Q: What does HSE06 give for GeSiH2 (space group P213)?
A: The calculated band gap Eg is 3.70 eV.